At the rSCAN level, SrGa2 [P6/mmm, no. 191] (remark: doubtful: it includes the strain energy of another functional's geometry) shows a formation energy of -0.58 eV atom⁻¹.
According to SevenNet-l3i5 (machine-learned potential), CoFe [R-3m] has a formation energy of -0.11 eV atom⁻¹.
At the r2SCAN+rVV10 level, SnPtSe4 [P-3m1, no. 164] shows a formation energy of -0.44 eV atom⁻¹.
At the PET-MAD-S 1.6 (machine-learned potential) level, Pb4S2SeTe [P2/m, no. 10] shows a formation energy of -0.63 eV atom⁻¹.
At the DFT (LDA) level, Ge2Ga2Te5 [P-3m1, no. 164] shows a formation energy of -0.14 eV atom⁻¹.
According to optB86b-vdW, Ru2P [Fm-3m] has a formation energy of -0.25 eV atom⁻¹.
According to DFT-PBE, Mg2SnCdS4 [P4/mmm, no. 123] (remark: doubtful: it includes the strain energy of another functional's geometry) has a formation energy of -0.87 eV atom⁻¹.
According to DFT (r2SCAN), Sc6InAlN8 [Pmmm, no. 47] (remark: doubtful: it includes the strain energy of another functional's geometry) has a formation energy of -1.77 eV atom⁻¹.
According to vdW-DF-cx, Sc2InAlN4 [P4/mmm] has a formation energy of -1.48 eV atom⁻¹.
At the PBE+U level, RbNiHfO4 [Imm2, no. 44] shows a formation energy of -2.31 eV atom⁻¹.
At the DFT-PBE level, GaAl2NAs2 [P3m1, no. 156] shows a formation energy of -0.29 eV atom⁻¹.
At the PET-OMAD-S (machine-learned potential) level, HfSTe [R3m, no. 160] shows a formation energy of -1.08 eV atom⁻¹.